First-principles data

ωB97M-V//ωB97X-D3(BJ) run on ionizing collision of an electron with a free RuBr₂(CO) molecule producing RuBr(CO) + Br⁺ + 2e (remark: not checked against measurements; a ground state's spin is unsure) finished: 0 K thermochemical threshold energy = 14.53 eV
r²SCAN-D4//ωB97X-D3(BJ) run on dissociation of an isolated OBr₂ molecule into BrO and Br⁻ upon capture of a free electron (remark: not checked against measurements) finished: 0 K thermochemical threshold energy = -2.13 eV
ωB97M-V//ωB97X-D3(BJ) run on reaction WF₄(OH)(g) + e⁻ → WF₄⁻(g) + OH(g) (remark: not checked against measurements) finished: 0 K thermochemical threshold energy = 1.86 eV
B2GP-PLYP-D3(BJ)//ωB97X-D3(BJ) run on electron-induced heterolytic cleavage AlOCl → AlCl⁺ + O⁻ in the gas phase (remark: not checked against measurements) finished: 0 K thermochemical threshold energy = 12.13 eV
r²SCAN-D4//ωB97X-D3(BJ) run on the gas-phase dissociative ionization e⁻ + Ga(C5Me5)Me → Ga(C5Me5) + CH3⁺ + 2 e⁻ (remark: not checked against measurements) finished: 0 K thermochemical threshold energy = 10.51 eV
ωB97M-V//ωB97X-D3(BJ) run on gas-phase ion-pair formation e⁻ + Bi(vinyl)2 → Bi(vinyl)⁺ + C2H3⁻ + e⁻ (remark: not checked against measurements) finished: 0 K thermochemical threshold energy = 8.95 eV
PBE0-D3(BJ)//ωB97X-D3(BJ) run on the gas-phase dissociative ionization e⁻ + ScH(NHMe)2 → ScH(NHMe) + NHMe⁺ (rearranged) + 2 e⁻ (remark: not checked against measurements) finished: 0 K thermochemical threshold energy = 10.05 eV
CCSD(T)//ωB97X-D3(BJ) run on electron-induced heterolytic cleavage RuI₃ → RuI₂⁺ + I⁻ in the gas phase (remark: not checked against measurements; a ground state's spin is unsure) finished: 0 K thermochemical threshold energy = 7.43 eV
B2GP-PLYP-D3(BJ)//ωB97X-D3(BJ) run on electron-induced heterolytic cleavage MgCl(NH₂) → Mg(NH₂)⁺ + Cl⁻ in the gas phase (remark: not checked against measurements) finished: 0 K thermochemical threshold energy = 8.40 eV
B2GP-PLYP-D3(BJ)//ωB97X-D3(BJ) run on the gas-phase dissociative ionization e⁻ + Sn(OtBu) → Sn + OtBu⁺ (rearranged) + 2 e⁻ (remark: not checked against measurements; an atom's spin-orbit lowering may be too small) finished: 0 K thermochemical threshold energy = 9.16 eV
ωB97M-V//ωB97X-D3(BJ) run on the gas-phase dissociative electron attachment e⁻ + GeCl3I → GeCl2I⁻ + Cl (remark: not checked against measurements) finished: 0 K thermochemical threshold energy = -0.19 eV
ωB97M-V//ωB97X-D3(BJ) run on gas-phase dissociative electron attachment e⁻ + nHexNH2 → CH3CH2CH2CH2CH2 + CH2NH2⁻, parent molecule: hexylamine (remark: not checked against measurements) finished: 0 K thermochemical threshold energy = 3.99 eV
PBE0-D3(BJ)//ωB97X-D3(BJ) run on gas-phase ion-pair formation e⁻ + Ru(CO)3(CNMe) → Ru(CO)3⁺ + CNMe⁻ (as loosely held pieces) + e⁻, CNMe: methyl isocyanide (remark: not checked against measurements) finished: 0 K thermochemical threshold energy = 9.87 eV
PBE0-D3(BJ)//ωB97X-D3(BJ) run on gas-phase dissociative electron attachment e⁻ + GeEt4 → GeEt3⁻ + C2H5 (remark: not checked against measurements) finished: 0 K thermochemical threshold energy = 1.95 eV
PBE0-D3(BJ)//ωB97X-D3(BJ) run on the gas-phase dissociative ionization e⁻ + ReOBr → ReBr⁺ + O + 2 e⁻ (remark: not checked against measurements; includes a large, rough spin-orbit shift) finished: 0 K thermochemical threshold energy = 14.13 eV
PBE0-D3(BJ)//ωB97X-D3(BJ) run on the gas-phase dissociative electron attachment e⁻ + Al(CH2Ph)Cl2 → Al(CH2Ph)Cl⁻ + Cl (remark: not checked against measurements) finished: 0 K thermochemical threshold energy = 3.19 eV
PBE0-D3(BJ)//ωB97X-D3(BJ) run on EI fragmentation Rh(CO)₃(NO) + e⁻ → [NO]⁺ + Rh(CO)₃ + 2e⁻ (gas phase) (remark: not checked against measurements) finished: 0 K thermochemical threshold energy = 11.02 eV
PBE0-D3(BJ)//ωB97X-D3(BJ) run on the gas-phase dissociative ionization e⁻ + GaMe2(SiMe3) → GaMe(SiMe3)⁺ + CH3 + 2 e⁻ (remark: not checked against measurements) finished: 0 K thermochemical threshold energy = 8.45 eV
ωB97M-V//ωB97X-D3(BJ) run on the gas-phase dissociative electron attachment e⁻ + Hf(NHMe)(OMe)3 → Hf(NHMe)(OMe)2⁻ + OCH3 (remark: not checked against measurements) finished: 0 K thermochemical threshold energy = 4.85 eV
PBE0-D3(BJ)//ωB97X-D3(BJ) run on dissociative attachment process e + TiF₂(NH₂) → F + TiF(NH₂)⁻ in the gas phase (remark: not checked against measurements) finished: 0 K thermochemical threshold energy = 5.82 eV
PBE0-D3(BJ)//ωB97X-D3(BJ) run on gas-phase dissociative electron attachment e⁻ + SnH3(NMe2) → SnH3⁻ + NMe2 (remark: not checked against measurements) finished: 0 K thermochemical threshold energy = 0.57 eV
B2GP-PLYP-D3(BJ)//ωB97X-D3(BJ) run on gas-phase ion-pair formation e⁻ + GeEt4 → GeEt3⁺ + C2H5⁻ + e⁻ (remark: not checked against measurements) finished: 0 K thermochemical threshold energy = 9.62 eV
ωB97M-V//ωB97X-D3(BJ) run on gas-phase dissociative ionization e⁻ + Zn(SiMe3)2 → Zn(SiMe3) + SiMe3⁺ + 2 e⁻ (remark: not checked against measurements) finished: 0 K thermochemical threshold energy = 8.82 eV
ωB97M-V//ωB97X-D3(BJ) run on gas-phase dissociative electron attachment e⁻ + MoO2EtCl → Mo(O)EtCl⁻ (rearranged) + O (remark: not checked against measurements; unsure, as CCSD(T) disagrees) finished: 0 K thermochemical threshold energy = 3.74 eV
B2GP-PLYP-D3(BJ)//ωB97X-D3(BJ) run on dissociation of an isolated CF₂BrCF₂Br molecule into CF₂BrCF₂ and Br⁻ upon capture of a free electron, parent molecule: 1,2-dibromotetrafluoroethane (remark: not checked against measurements) finished: 0 K thermochemical threshold energy = -0.48 eV
PBE0-D3(BJ)//ωB97X-D3(BJ) run on gas-phase dissociative ionization e⁻ + AsH(iPr) → As(iPr)⁺ + H + 2 e⁻ (remark: not checked against measurements) finished: 0 K thermochemical threshold energy = 10.69 eV
B2GP-PLYP-D3(BJ)//ωB97X-D3(BJ) run on the gas-phase dissociative electron attachment e⁻ + CH3CHF → CH3CF⁻ + H, parent molecule: 1-fluoroethyl radical (remark: not checked against measurements) finished: 0 K thermochemical threshold energy = 3.51 eV
B2GP-PLYP-D3(BJ)//ωB97X-D3(BJ) run on ionizing collision of an electron with a free SiF₂Br molecule producing SiF₂ + Br⁺ + 2e (remark: not checked against measurements) finished: 0 K thermochemical threshold energy = 13.61 eV
r²SCAN-D4//ωB97X-D3(BJ) run on dissociative attachment process e + WFCl₃ → Cl + WFCl₂⁻ in the gas phase (remark: not checked against measurements; a ground state's spin is unsure) finished: 0 K thermochemical threshold energy = 2.54 eV
r²SCAN-D4//ωB97X-D3(BJ) run on gas-phase dissociative ionization e⁻ + Cu(dmap) → Cu + dmap⁺ (rearranged) + 2 e⁻, dmap: 1-dimethylamino-2-propoxo (remark: not checked against measurements) finished: 0 K thermochemical threshold energy = 8.04 eV
CCSD(T)//ωB97X-D3(BJ) run on electron-induced dipolar dissociation of gaseous Al(CF₃)Cl₂ into Cl⁻ and rearranged Al(CF₃)Cl⁺ (remark: not checked against measurements) finished: 0 K thermochemical threshold energy = 7.81 eV
B2GP-PLYP-D3(BJ)//ωB97X-D3(BJ) run on electron-impact ion-pair formation from gas-phase InH(OH₂) producing InH⁻ and H₂O⁺ (remark: not checked against measurements) finished: 0 K thermochemical threshold energy = 12.50 eV